C at the Σ5 (001) twist grain boundary in bcc W, interstitial, 1.99 solute atoms per nm² by LAK + Landauer transport (remark: the same calculation in r2SCAN missed its lab check on pure metals' clean boundaries; may not be converged) -> segregation-induced change in GB specific resistance -0.11 fΩ m², specific resistance 2.18 fΩ m², R̄ 63.1 %, area-normalized Landauer conductance 0.2887 ×10¹⁵ S/m²
zinc at the Σ3 (111) coherent twin boundary with a [11̄0] tilt axis in fcc iridium, substitutional (Ir replaced), solute loading 1.3 atoms per nm² by LAK + Landauer transport (remark: the same calculation in r2SCAN missed its lab check on pure metals' clean boundaries; may not be converged) -> segregation-induced change in GB specific resistance 0.114 fΩ m², specific resistance 0.213 fΩ m², R̄ 28.4 %, area-normalized Landauer conductance 1.332 ×10¹⁵ S/m²
Ni in the Σ19 (331)[11̄0] symmetrical tilt grain boundary of fcc Cu, substitutional (Cu replaced), solute loading 0.9 atoms per nm² by r²SCAN + Landauer transport (remark: this method missed its lab check on pure metals' clean boundaries; the solute hardly binds there; the solute's site lies off the boundary plane; may not be converged) -> segregation-induced change in GB specific resistance 0.008 fΩ m², specific resistance 0.263 fΩ m², R̄ 23.3 %, area-normalized Landauer conductance 0.8866 ×10¹⁵ S/m²